Computed values

| compound | space group | case | method | remark | result |
|---|---|---|---|---|---|
| IrF6 on the Si-terminated IrSi(011) surface (axes b < a < c) with a precoverage of 7.6 I per nm² | - | surface cell area 1.57 nm² | RPBE//rev-vdW-DF2 | the same calculation in rev-vdW-DF2 missed its lab check on clean surfaces; the layer rearranges into a higher form than its reference, and a lower one may exist; it may split as it lands | adsorption energy penalty vs. the clean surface (positive = weaker binding) 2.96 eV |
| one Cl atom replacing one O atom in amorphous Ga-Zn oxide (Ga:Zn atomic ratio 2:1) | - | mean value over the sites | HISS | a learned potential made the glass; not checked against measurements | energy change on filling the oxygen vacancy from ½Cl2 (charge 0 before and +1 after, Fermi level at the conduction band edge, negative if favourable) -1.36 eV; energy change on filling the oxygen vacancy from ½Cl2 (charge +2 before and +1 after, Fermi level at the conduction band edge, negative if favourable) -3.01 eV |
| a-GaZnO (Ga:Zn = 1:2) | - | O atom (bonded to 4 Zn; 3.01 Å from the defect) at an O vacancy (charge +2; the missing O was bonded to 1 Ga and 3 Zn; nearest metals Zn at 2.1 Å, Ga at 2.3 Å, Zn at 2.5 Å, Zn at 2.7 Å and Zn at 2.9 Å) | r2SCAN meta-GGA | not checked against measurements; a learned potential made the glass; includes a lasting rearrangement of the glass; without the cell's charged background, about 0.2 eV higher per unit of positive charge; with the core hole its sign may differ | ΔE_B(O 1s, initial state) with respect to the pristine-film O average 0.28 eV; O 1s binding energy shift without final-state effects, relative to the same atom in the absence of the defect 0.26 eV |
| non-crystalline GeS2 | - | reaction S-S + H2 → S-H + H-S of one molecule with one S-S bond, at one 2.06 Å bond picked for a low transition state, for a low product and as typical, with the attacked S bonded to 1 S and 1 Ge, and the leaving S to 1 S and 1 Ge at an angle of 101° to the bond | r2SCAN on r2SCAN+rVV10 geometries | the same calculation in r2SCAN+rVV10 missed its lab check on reaction energies; a learned potential made the glass | reaction energy relative to the gas-phase molecule and the pristine glass (negative = exothermic) -1.12 eV |
| GaN(10-10) with all Ga on-top sites singly occupied by NH2 and all N on-top sites by H | - | band of the bend of NH bonded to three Ga (the higher in wavenumber of 2 such; one mode per cell) at the reacting site before the step N-H* + SiMe3(NMe2) → N-SiMe3* + HNMe2, cell area 1.0 nm² | DFT (PBEsol) | - | harmonic vibrational frequency 1035 cm-1 |
| a single Co adatom at an A step (with a square microfacet) of Ag(111) | - | - | transition-state theory on RPBE with r2SCAN+rVV10's prefactor | the same calculation in r2SCAN+rVV10 missed its lab check on barriers | step-down hop rate per path at 25 °C 180000 s⁻¹; step-down hop rate per path at 100 °C 4.9e+06 s⁻¹; step-down hop rate per path at 250 °C 2.1e+08 s⁻¹; step-down hop rate per path at 400 °C 1.7e+09 s⁻¹ |
| LiF (100) | - | reaction Li* + F* + Htfac(g) → Li(tfac)* + HF(g) (tfac = trifluoroacetylacetonate) at a top Li atom (originally bonded to 5 F), 1.18 nm² surface cell | HSE06-D3(BJ)//r2SCAN+rVV10 | not checked against measurements | reaction energy of ligand uptake 0.66 eV |
| interstitial fluorine just below the rhodium (111) surface | - | 5.3 F/nm² adlayer (3 per cell), weakest-bound atom placed in its most stable position 2.15 to 4.3 Å beneath the surface, all others adsorbed | BEEF-vdW on rescaled rev-vdW-DF2 geometries | the same calculation in rev-vdW-DF2 missed its lab check on pure metals; a host atom moved far off its site; metastable, as a structure with a displaced host atom lies lower | energy relative to adsorbed F 4.36 eV |
| (La, Al) co-substituted perovskite BaTiO3 (6 La on Ba sites and 6 Al on Ti sites per 8 formula units) | - | one quasi-random cell, stress-free, space group Ama2, pseudocubic axes a ≤ b ≤ c | PBEsol on r2SCAN+rVV10 geometries | not checked against measurements | ⟨Z*_aa⟩ of Al 2.97 e; average Z*_bb(Al) 3.24 e; mean Born effective charge Z*_cc of Al 3.24 e; ⟨Z*_aa⟩ of Ti 6.73 e; average Z*_bb(Ti) 5.41 e; mean Born effective charge Z*_cc of Ti 5.41 e |
| clean amorphous Al2O3 | - | C atom (in C2H5Zn; bonded to 3 H and C) of reacted ZnEt2 (split into C2H5Zn (on O) and C2H5 (on Al)), at a coverage of 0.90/nm² | HSE06 ΔSCF on r2SCAN+rVV10 geometries | not checked against measurements; one small patch, and a learned potential made the glass; other products may be lower | C 1s BE shift relative to C bonded to 3 H and C in isolated gas-phase DEZ -0.23 eV |
| c-indium oxide | - | rhenium-on-indium substitution, at the In site with 6 O neighbors (average distance 2.18 Å), spin moment 2 μB in the +2 charge state and 3 μB in the +1 charge state, with the +2 charge state in a metastable structure | HISS | - | ΔQ (+2/+1) 1.74 amu^½ Å; maximum displacement of any atom between the q = +2 and q = +1 geometries 0.13 angstrom |
| Ge(111):H (1 H per top Ge) | - | etch step (*Ge)GeH2(OH) + HF(g) → *GeH + GeH2F(OH)(g) (HF breaking the last Ge-Ge back bond), 1.25 nm² surface cell | transition-state theory on HSE06-D3(BJ)//r2SCAN+rVV10 | r2SCAN+rVV10 missed its lab check on barriers | log10(r/s⁻¹) for barrier crossing per vacant site from the gas at 1 Torr and 25 °C -23.6; log10(r/s⁻¹) for barrier crossing per vacant site from the gas at 1 Torr and 250 °C -12.3; log10(r/s⁻¹) for barrier crossing per vacant site from the gas at 1 Torr and 600 °C -6.1; decadic logarithm of the barrier-crossing rate constant in s⁻¹ from the adsorbed state at 25 °C -21.9; decadic logarithm of the barrier-crossing rate constant in s⁻¹ from the adsorbed state at 250 °C -7.2; decadic logarithm of the barrier-crossing rate constant in s⁻¹ from the adsorbed state at 600 °C 0.6 |
| anatase TiO2 with 1 S for O in 16 formula units | - | stress-free, space group Pm, the ideal anatase cell's axes a ≤ b | DFT-LDA | the same calculation in PBEsol on the r2SCAN+rVV10 structure missed its lab check; functionals give different space groups | electronic contribution to the permittivity along a 6.97; ion-clamped dielectric constant along b 7.38; high-frequency dielectric constant along c 6.55 |
| gas-phase ion-pair formation e⁻ + AlH2(NMe2) → AlH2⁻ + NMe2⁺ (rearranged) + e⁻ | - | - | B2GP-PLYP-D3(BJ)//ωB97X-D3(BJ) | not checked against measurements | thermochemical onset at 0 K 8.89 eV |
| HBr-adsorbed rutile TiO2(110) (surface density 5.2 HBr nm⁻², no preadsorbed species) | - | 1.15 nm² surface cell | r2SCAN+rVV10 | a rebuilt layer, which a real surface needn't reach; sensitive to the slab's thickness | average H-O distance for added H with 1 bonded O neighbors 0.990 angstrom |
| bare Co(0001) | - | C atom (bonded to H, 2 C and Ru, and to Co of the surface) of intact adsorbed RuCp2, coverage 1.19 per nm² | r2SCAN ΔSCF on r2SCAN+rVV10 geometries | not checked against measurements; partly dissociated, with a bond stretched by over 18%; at best metastable, as a reacted form is lower | E_B(C 1s) + Φ(adsorbate-free surface) − E_B(C 1s, C bonded to H, 2 C and Ru in RuCp2 gas) -0.92 eV; initial-state part of the C 1s shift (relative to C bonded to H, 2 C and Ru in gaseous RuCp2, after adding the adsorbate-free surface's work function) 1.62 eV; final-state (screening) part of the C 1s shift (relative to C bonded to H, 2 C and Ru in gaseous RuCp2, after adding the adsorbate-free surface's work function) -2.54 eV |
| amorphous oxide with a metal composition of In:Ga:Zn = 2:1:3 | - | O atom (bonded to 2 In and 2 Zn; 2.58 Å from the defect) at an O vacancy holding one H (charge -1; as H on metal; the missing O was bonded to 3 In and 1 Zn; nearest metals In at 2.0 Å, In at 2.1 Å, Zn at 2.4 Å, Zn at 3.2 Å and Zn at 3.2 Å) | LAK on r2SCAN geometries | such values missed their lab check; a learned potential made the glass; it may ionize in a larger cell; metals trap two of the electrons, and in HSE06 such forms are almost never as stable as charge +1; includes a lasting rearrangement of the glass | ¹⁷O QCC (C_Q) -3.41 MHz |
| adsorbate-free monoclinic HfO2(001) surface | - | ordered monolayer of the carboxylic acid C7HF5O2 (R-COOH → RCOO* + H*, R = pentafluorophenyl, H* on a surface anion), grafting density 3.79 molecules/nm², 2 per simulation cell | BEEF-vdW on rev-vdW-DF2 geometries | not checked against measurements; the surface may rebuild to a lower form; includes a rearrangement of the surface | SAM formation energy per molecule vs the unfunctionalized surface and gas-phase precursor (negative if exothermic) -2.13 eV |
| gaseous ZnF(NH2) | - | name: amidofluorozinc | binary-encounter-Bethe (BEB) theory on G0W0 levels//ωB97X-D3(BJ) | not checked against measurements | electron-impact ionisation rate coefficient for Maxwellian electrons at kT = 2 eV 1.1e-16 m³/s; electron-impact ionisation rate coefficient for Maxwellian electrons at kT = 3 eV 9.4e-16 m³/s; electron-impact ionisation rate coefficient for Maxwellian electrons at kT = 5 eV 6.7e-15 m³/s; electron-impact ionisation rate coefficient for Maxwellian electrons at kT = 10 eV 3.8e-14 m³/s |
| β-Si3N4(0001) with respective NH2 and NH surface densities of 6.0 and 6.0 nm⁻² | - | reaction N-AlEt2* + N2H4 → N-AlEt(NHNH2)* + C2H6 (co-reactant's ligand exchange; following N-H* + AlEt3 → N-AlEt2* + C2H6; the grafted Al is bonded to one N and two NH2 of the surface), 1.50 nm² supercell | rev-vdW-DF2//r2SCAN+rVV10 | not checked against measurements | ΔE_ads of the pre-reaction complex (negative when bound) -0.49 eV; net energy change from isolated reactants to isolated products -0.91 eV; overall reaction energy at the most favourable site found (isolated reactants → isolated products) -1.47 eV; energy of reaction with all products still adsorbed, relative to the isolated reactants -1.14 eV; energy cost of releasing the product molecule from the surface into the gas phase 0.23 eV |
| HCN* → CH* + N* on the Al-terminated Ni2Al3(10-11) surface | - | - | r2SCAN+rVV10//rev-vdW-DF2 | the same calculation in rev-vdW-DF2 missed its lab check | transition-state energy relative to the adsorbed reactant 1.40 eV; transition-state energy relative to the gas-phase reactant -1.26 eV |
| NbSi2 | P6222 | free-standing 0.79 nm thick (10-10) film, 11 atomic layers, both faces Si-terminated and cut 0.66 Å above the next Si layer, 300 K, current along [1-210], by projection on atomic spheres | r2SCAN meta-GGA | - | relative contribution of atomic layer 7 from the top (silicon) to the ballistic conductance 2.0 %; relative contribution of atomic layer 8 from the top (silicon) to the ballistic conductance 2.8 %; relative contribution of atomic layer 9 from the top (niobium) to the ballistic conductance 27.7 %; relative contribution of atomic layer 10 from the top (silicon) to the ballistic conductance 2.2 %; relative contribution of atomic layer 11 from the top (silicon) to the ballistic conductance 10.4 % |
| amorphous oxide with a metal composition of In:Ga:Zn = 4:2:3 | - | Zn atom (bonded to 5 O; 3.86 Å from the defect) at an O vacancy holding one H (charge -1; as H on metal; the missing O was bonded to 1 In, 1 Ga and 2 Zn; nearest metals Ga at 1.7 Å, Zn at 1.9 Å, Zn at 1.9 Å, In at 2.6 Å and Ga at 3.2 Å) | r2SCAN meta-GGA | not checked against measurements; a learned potential made the glass; metals trap two of the electrons, and in HSE06 such forms are almost never as stable as charge +1; without the cell's charged background, about 0.2 eV higher per unit of positive charge; with the core hole its sign may differ | ΔE_B(Zn 1s, initial state) with respect to the pristine-film Zn average 0.26 eV; Zn 1s binding energy shift without final-state effects, relative to the same atom in the absence of the defect 0.16 eV |
| amorphous oxide with a metal composition of In:Ga:Zn = 1:4:1 | - | O atom (bonded to 2 In, 1 Ga and 1 Zn; to 1 In, 1 Ga and 1 Zn without the defect; 2.68 Å from the defect) at an O vacancy holding two H (charge +2; as one H on metal and a hydroxyl; the missing O was bonded to 1 In, 1 Ga and 2 Zn; nearest metals Zn at 1.9 Å, Zn at 2.0 Å, Ga at 2.2 Å, In at 2.4 Å and Ga at 3.5 Å) | r2SCAN meta-GGA | not checked against measurements; a learned potential made the glass; the structure isn't a minimum in HSE06; without the cell's charged background, about 0.2 eV higher per unit of positive charge; with the core hole its sign may differ | ΔE_B(O 1s, initial state) with respect to the pristine-film O average 0.07 eV; O 1s binding energy shift without final-state effects, relative to the same atom in the absence of the defect 0.04 eV |